We ran r²SCAN ΔSCF on r²SCAN+rVV10 geometries on an I atom (in a molecule with no bond to the surface; bonded to Hf; one of 4 alike) of intact adsorbed HfI4 on Ru(0001)-(1×1)-H with H in all fcc hollows (surface coverage 0.99 nm⁻²) (remark: its lab check passed, but had no case like this; a charge-transfer final state, so the main line may lie higher) and found that its BE(I 3d5/2) relative to the Fermi edge with single-line experimental calibration is 620.11 eV.
We ran RPBE on Mg diffusion along the Σ7 (321)[-111] symmetric tilt grain boundary in fcc Rh (remark: the same calculation in r2SCAN missed its lab check) and found that its activation enthalpy of diffusion in the [-111] direction, including any defect formation enthalpy is 1.62 eV, its activation enthalpy of diffusion in the [1-45] direction, including any defect formation enthalpy is 1.91 eV, its change in diffusion activation energy from bulk to boundary (direction of lowest activation energy) is -1.70 eV and its activation energy of the triple product sδD_gb minus that of bulk diffusion (easiest direction) is -1.88 eV.
When the reaction Si-N + HCl → Si-Cl + H-N of one molecule with one Si-N bond in Si4O5N2 glass (single site selected for low E_TS, d(Si–N) = 1.75 Å, attacked Si bonded to 2 O + 2 N, leaving N to 3 Si, ∠Si–N–Si = 115° and 129° from this bond) is calculated with rev-vdW-DF2 on r²SCAN+rVV10 geometries (remark: not checked against measurements; a learned potential made the glass), the relative energy ΔE of the reactant complex (free gas + empty glass = 0) is -0.44 eV.
We ran r2SCAN on Ba on Sr's site in Aurivillius-phase SrBi2Ta2O9 (Cmc21) (remark: this charge state isn't settled) and found that its shortest Ba–O bond length, q = +1 is 2.64 Å and its displacement of Ba from the lattice site in charge state +1 is 0.04 Å.